Computed values

* non-crystalline InGaZnO4 formed by cooling at 270 kelvin per picosecond, O atom (bonded to 1 In, 1 Ga and 1 Zn at 1.85 to 2.07 Å), pristine, quenched model 3: HSE06 on r2SCAN geometries (remark: such values missed their lab check; a learned potential made the glass) NQCC C_Q for ¹⁷O 4.98 MHz
* amorphous mixed oxide of indium, gallium and zinc in the atomic proportions 5:1:3, O atom (bonded to 2 In and 1 Ga at 1.83 to 2.15 Å), pristine, quenched model 3: r2SCAN with semicore states (remark: such values missed their lab check; a learned potential made the glass) NQCC C_Q for ¹⁷O 4.16 MHz
* amorphous mixed oxide of indium, gallium and zinc in the atomic proportions 1:4:1, O atom (bonded to 1 In and 2 Ga; 2.63 Å from the defect) at an O vacancy holding two H (charge +2; as one H on metal and a hydroxyl; the missing O was bonded to 1 In and 2 Ga; nearest metals Ga at 1.6 Å, Ga at 2.0 Å, In at 2.6 Å, Ga at 3.2 Å and Ga at 3.3 Å): DFT-r2SCAN (remark: such values missed their lab check; a learned potential made the glass) NQCC C_Q for ¹⁷O 5.44 MHz, quadrupolar asymmetry parameter ηQ 0.61
* amorphous In-Ga-Zn oxide (In:Ga:Zn = 1:1:2), O atom (bonded to 1 In, 1 Ga and 2 Zn; 2.61 Å from the defect) at an O vacancy holding one H (charge -1; as H on metal; the missing O was bonded to 1 In, 1 Ga and 2 Zn; nearest metals Zn at 2.1 Å, In at 2.3 Å, Zn at 2.3 Å, Ga at 2.5 Å and Ga at 3.4 Å): DFT-r2SCAN (remark: such values missed their lab check; a learned potential made the glass; metals trap two of the electrons, and in HSE06 such forms are almost never as stable as charge +1; includes a lasting rearrangement of the glass) NQCC C_Q for ¹⁷O 2.49 MHz, quadrupolar asymmetry parameter ηQ 0.89
* amorphous mixed oxide of indium, gallium and zinc in the atomic proportions 4:2:3, O atom (bonded to 1 In, 1 Ga and 1 Zn; 3.55 Å from the defect) at interstitial H (charge -1; as H on metal; nearest metals In at 1.7 Å, In at 2.4 Å, In at 3.1 Å, Zn at 3.3 Å and Zn at 3.6 Å): DFT-r2SCAN (remark: such values missed their lab check; a learned potential made the glass; usually not the lowest form at this charge) NQCC C_Q for ¹⁷O 4.71 MHz, quadrupolar asymmetry parameter ηQ 0.54
* amorphous Ga2O3, O atom (bonded to 3 Ga; 2.79 Å from the defect) (the lower in coupling of 2 such) at interstitial H (charge -1; as H on metal; nearest metals Ga at 1.5 Å, Ga at 2.3 Å, Ga at 3.0 Å, Ga at 3.4 Å and Ga at 3.5 Å): LAK on r2SCAN geometries (remark: such values missed their lab check; a learned potential made the glass; usually not the lowest form at this charge; includes a lasting rearrangement of the glass) NQCC C_Q for ¹⁷O 4.64 MHz
* amorphous ternary oxide containing indium and gallium in a mole ratio of 1 to 1, O atom (bonded to 3 Ga at 1.84 to 2.00 Å), pristine, quenched model 4: LAK on r2SCAN geometries (remark: such values missed their lab check; a learned potential made the glass) NQCC C_Q for ¹⁷O 3.75 MHz
* amorphous ternary oxide containing indium and gallium in a mole ratio of 1 to 2, O atom (bonded to 1 In and 2 Ga at 1.81 to 2.12 Å), pristine, quenched model 1: HSE06 on r2SCAN geometries (remark: such values missed their lab check; a learned potential made the glass) NQCC C_Q for ¹⁷O 5.75 MHz
* amorphous mixed oxide of indium, gallium and zinc in the atomic proportions 3:2:1, O atom (bonded to 3 In and 1 Ga at 1.87 to 2.29 Å), pristine, quenched model 2: LAK on r2SCAN geometries (remark: such values missed their lab check; a learned potential made the glass) NQCC C_Q for ¹⁷O 2.11 MHz
* amorphous ternary oxide containing indium and gallium in a mole ratio of 3 to 1, O atom (bonded to 3 In and 1 Ga; 2.61 Å from the defect) at an O vacancy holding one H (charge +1; as H on metal; the missing O was bonded to 1 In and 2 Ga; nearest metals Ga at 2.1 Å, In at 2.3 Å, Ga at 2.7 Å, Ga at 3.3 Å and In at 3.5 Å): DFT-r2SCAN (remark: such values missed their lab check; a learned potential made the glass) NQCC C_Q for ¹⁷O 3.08 MHz, quadrupolar asymmetry parameter ηQ 0.54
* amorphous ternary oxide containing indium and zinc in a mole ratio of 1 to 5, O atom (bonded to 1 In and 3 Zn; 3.15 Å from the defect) at interstitial H (charge -1; as H on metal; nearest metals Zn at 1.6 Å, Zn at 1.7 Å, Zn at 2.4 Å, Zn at 2.6 Å and Zn at 3.1 Å): HSE06 on r2SCAN geometries (remark: such values missed their lab check; a learned potential made the glass; usually not the lowest form at this charge) NQCC C_Q for ¹⁷O 2.34 MHz
* amorphous mixed oxide of indium, gallium and zinc in the atomic proportions 1:3:2, O atom (bonded to 2 Ga and 1 Zn at 1.84 to 1.90 Å), pristine, quenched model 1: DFT-r2SCAN (remark: such values missed their lab check; a learned potential made the glass) NQCC C_Q for ¹⁷O 5.25 MHz, quadrupolar asymmetry parameter ηQ 0.38